First-principles data

Cu8Sn (space group I4/mmm) was studied in r²SCAN, where its occupation n_3d per Cu atom equals 9.8, its centroid of the occupied Cu 3d PDOS (EF = 0) equals -3.16 eV, its occupation n_5s per Sn atom equals 1.5, its centroid of the occupied Sn 5s PDOS (EF = 0) equals -8.20 eV, its occupation n_5p per Sn atom equals 3.4 and its centroid of the occupied Sn 5p PDOS (EF = 0) equals -4.36 eV.

Within r²SCAN, monoclinic Ba2EuAlO5 (barium europium aluminum oxide) (space group P2_1) is found to have an occupation n_5p per Ba atom of 5.9, a barycentre of the filled part of the Ba 5p band referenced to the valence band edge Ev of -11.93 eV, an occupation n_5d per Eu atom of 1.3, a barycentre of the filled part of the Eu 5d band referenced to the valence band edge Ev of -3.03 eV, an occupation n_4f per Eu atom of 6.2 and a barycentre of the filled part of the Eu 4f band referenced to the valence band edge Ev of -1.06 eV.

orthorhombic intermetallic LaRhCu2 (space group Pmmn) was studied in r²SCAN, where its occupation n_5d per La atom equals 2.3, its centroid of the occupied La 5d PDOS (EF = 0) equals -2.51 eV, its occupation n_4f per La atom equals 0.2, its centroid of the occupied La 4f PDOS (EF = 0) equals -2.01 eV, its occupation n_4d per Rh atom equals 8.5 and its centroid of the occupied Rh 4d PDOS (EF = 0) equals -2.49 eV.

monoclinic PdPt3Sb2 (palladium platinum antimonide) (space group C2/m) was studied in r²SCAN, where its occupation n_4d per Pd atom equals 9.4, its centroid of the occupied Pd 4d PDOS (EF = 0) equals -3.06 eV, its occupation n_5d per Pt atom equals 9.1, its centroid of the occupied Pt 5d PDOS (EF = 0) equals -3.58 eV, its occupation n_5s per Sb atom equals 1.6 and its centroid of the occupied Sb 5s PDOS (EF = 0) equals -10.39 eV.

tetragonal intermetallic ZrMn2Al5 (space group I4/mmm) was studied in r²SCAN, where its occupation n_4d per Zr atom equals 3.6, its centroid of the occupied Zr 4d PDOS (EF = 0) equals -2.34 eV, its occupation n_3d per Mn atom equals 5.9, its centroid of the occupied Mn 3d PDOS (EF = 0) equals -2.42 eV, its occupation n_3p per Al atom equals 2.2 and its centroid of the occupied Al 3p PDOS (EF = 0) equals -3.70 eV.

trigonal intermetallic LaYGa2Al2 (space group P-3m1) was studied in r²SCAN, where its occupation n_5d per La atom equals 2.1, its centroid of the occupied La 5d PDOS (EF = 0) equals -1.61 eV, its occupation n_4f per La atom equals 0.1, its centroid of the occupied La 4f PDOS (EF = 0) equals -1.40 eV, its occupation n_4d per Y atom equals 2.0 and its centroid of the occupied Y 4d PDOS (EF = 0) equals -1.79 eV.

monoclinic Cs2Y2NpSe6 (cesium yttrium neptunium selenide) (space group C2/m) was studied in r2SCAN+rVV10, where its occupation n_4p per Se atom equals 4.7 and its barycentre of the filled part of the Se 4p band referenced to the valence band edge Ev equals -1.50 eV.

TiCo6Ga5 (space group Cmmm) was studied in r²SCAN, where its occupation n_3d per Ti atom equals 2.9, its centroid of the occupied Ti 3d PDOS (EF = 0) equals -2.63 eV, its occupation n_3d per Co atom equals 8.0, its centroid of the occupied Co 3d PDOS (EF = 0) equals -2.05 eV, its occupation n_4s per Ga atom equals 1.1 and its centroid of the occupied Ga 4s PDOS (EF = 0) equals -7.77 eV.